Calculated properties

With CCSD(T)//ωB97X-D3(BJ), we obtain for the gas-phase dissociative electron attachment e⁻ + GeCp(OH) → Ge(OH) + Cp⁻ (remark: not checked against measurements) a thermochemical threshold energy at 0 K of 1.03 eV.
Calculations on the gas-phase dissociative ionization e⁻ + Al(NEtMe)2 → Al(NEtMe) + NEtMe⁺ (rearranged) + 2 e⁻ with ωB97M-V//ωB97X-D3(BJ) (remark: not checked against measurements) yield a thermochemical threshold energy at 0 K of 6.98 eV.
With a collision-limit estimate on CCSD(T)//PBE0-D3(BJ), we obtain for the gas-phase reaction ZrCl(OH)3 → Zr(OH)3 + Cl (remark: not checked against measurements) a log10 of an upper bound on the high-pressure rate constant in s⁻¹ (200 °C) of -37.8, a log10 of an upper bound on the high-pressure rate constant in s⁻¹ (300 °C) of -28.5 and a log10 of an upper bound on the high-pressure rate constant in s⁻¹ (400 °C) of -21.9.
Calculations on OH⁻-mediated Sc–O bond scission in the Sc2O3 model cluster Sc(OH)F(H2O)-OSc(OH)2(H2O) in water (with 3 extra water molecules treated explicitly, 1 mol L⁻¹ etchant, via hydrolysis) with ωB97M-V/SMD//B3LYP-D4 (remark: this method missed its lab check; includes the metal's uptake of water; the metal may hold too few waters; forms with a further bridge, which can be much lower, were left out) yield an electronic energy of the reactant complex relative to the separated reactants of -193.1 kJ/mol, an electronic energy of the transition state relative to the separated reactants (Sc-O breaks) of -151.5 kJ/mol and an electronic energy of the product complex relative to the separated reactants of -152.2 kJ/mol.
With HSE06 ΔSCF on r²SCAN geometries, we obtain for the metal atom (of those within 4 Å) whose 1s level changes most at interstitial H (charge +1) in amorphous indium-gallium oxide (1:5 In:Ga) (remark: not checked against measurements; a learned potential made the glass; some sites include a lasting rearrangement of the glass) a scatter (1σ) of the core-level Ga 2p binding-energy shift (over 7 sites where that is Ga) of 0.31 eV.
Calculations on interstitial F in rhombohedral BaTiO3 [R3m] (with the pure elements as reservoirs) with r²SCAN with HSE06 band edges (remark: a lower state may be missing; not checked against measurements) yield a formation energy with Fermi level in mid gap of -0.54 eV and a most stable charge with Fermi level in mid gap of 1 e.
Calculations on H2S adsorbed on the clean AlN(10-10) surface (coverage 1.08 per nm², reacted: split into SH (on Al) and H (on N), 1 S-H bond opened) with r²SCAN+rVV10 yield a net Bader charge on the adsorbate's original atoms of -0.46 e and a vacuum level shift on adsorption of 0.42 eV.
Calculations on chlorine substituted for nickel at the coincidence interface of NiAl(110) and oxygen-terminated alpha-quartz SiO2(0001) (1 solute per 1.74 nm², 15:8 surface unit cell match, twist angle 30°, SiO2 strain 2.9% and 0.8%) with r2SCAN (remark: not checked against measurements; an idealized interface, with no sites tried inside the SiO2; the partner has distorted; a lower, rearranged form isn't counted; the conductor would break within itself first; the fracture surfaces are metastable; the bare oxygen-rich face may have a lower form) yield a free-surface segregation energy from a substitutional site in bulk NiAl (negative if bound) (solute on the NiAl fracture surface) of -5.81 eV.
Calculations on an O vacancy (charge +1; the missing O was bonded to 1 In, 1 Ga and 1 Zn; nearest metals Ga at 1.7 Å, Zn at 2.0 Å, In at 2.5 Å, Ga at 3.1 Å and In at 3.5 Å) in amorphous InGaZnO_x (In/Ga/Zn molar ratio 1/3/2) with r2SCAN (remark: not checked against measurements; a learned potential made the glass; this form is never the stable one in HSE06) yield a standard deviation of the whole ESR pattern from In, Ga and H hyperfine splittings of 61.2 mT, a standard deviation of the whole ESR pattern from In, Ga and H hyperfine splittings (without the nucleus that adds most) of 5.8 mT and a participation ratio of the spin (as a share of a cell of about 170 atoms) of 0.043.
With HSE06 ΔSCF on r²SCAN+rVV10 geometries, we obtain for an O atom (in a molecule with no bond to the surface; bonded to C; accepting 2 H bonds from O) of intact adsorbed HCOOH on hydroxylated alpha-phase Al2O3 (0001) with 15.3 × 10¹⁴ bridging OH groups per cm² (areal coverage of 0.73 per square nanometer) (remark: not checked against measurements) a core-level O 1s binding-energy shift (relative to O bonded to C in gaseous HCOOH) of -1.98 eV.
With PBEsol ΔSCF on r²SCAN+rVV10 geometries, we obtain for an N atom (in C12H33HfN4; bonded to 2 C and Hf; one of 3 alike) of reacted Hf(NEtMe)4 (turned into C12H33HfN4 (with H from the slab, on O)) on amorphous SiO2 with a surface OH density of 4.1 nm⁻² (areal coverage of 0.69 per square nanometer) (remark: not checked against measurements; one small patch, and a learned potential made the glass; the surface is metastable, as it has a lower form; other products may be lower) a core-level N 1s binding-energy shift (relative to N bonded to 2 C and Hf in gaseous Hf(NEtMe)4) of -0.67 eV.
With ωB97X-D3(BJ), we obtain for gaseous SH(NEtMe) (name: (ethylmethylamido)hydridosulfur) a zero-point energy of 3.293 eV.
With rev-vdW-DF2, we obtain for SiHCl3 adsorbed on bare θ-TaN(0001), ending in Ta (coverage 1.12 per nm², intact) (remark: the surface is metastable, as it has a lower form; at best metastable, as a reacted form is lower in r2SCAN+rVV10) a shortest bond from adsorbate Cl to surface Ta of 2.72 Å.
Calculations on F on As's site in In3AlAs4 [P-43m] (an ordered alloy) with HSE06 yield a distance from the F atom to its nearest neighbour, Al (charge +2) of 1.74 Å, a displacement of the F atom from the lattice site (charge +2) of 0.69 Å, a distance from the F atom to its nearest neighbour, Al (charge 0) of 1.74 Å and a displacement of the F atom from the lattice site (charge 0) of 1.13 Å.
Calculations on the O atom (of those within 4 Å) whose 1s level changes most at an O vacancy (charge 0) in amorphous gallium-zinc oxide (1:2 Ga:Zn) with r²SCAN ΔSCF (remark: not checked against measurements; a learned potential made the glass; some sites include a lasting rearrangement of the glass) yield a core-level O 1s binding-energy shift (relative to its element's mean in the defect-free film, mean over 7 sites) of -0.02 eV, a core-level O 1s binding-energy shift (relative to its element's mean in the defect-free film, lowest of 7 sites) of -0.92 eV, a core-level O 1s binding-energy shift (relative to its element's mean in the defect-free film, highest of 7 sites) of 1.09 eV and a scatter (1σ) of the core-level O 1s binding-energy shift (over 7 sites) of 0.70 eV.
Calculations on Si-N bond breaking by H2O (H3PO4-assisted, aqueous, Si3N4 cluster model Si(NH2)2(OH)-NH2) (3 additional explicit water molecules, 1 M etchant, associative mechanism) with r²SCAN-D4/SMD//B3LYP-D4 (remark: this method missed its lab check; the change with temperature is unreliable; ωB97M-V's Si-N barriers are far below those from measured etch rates) yield a log10 of the Eyring rate per bond in s⁻¹ (80 °C, 1 mol/L of etchant) of 7.7 and a log10 of the Eyring rate per bond in s⁻¹ (160 °C, 1 mol/L of etchant) of 8.8.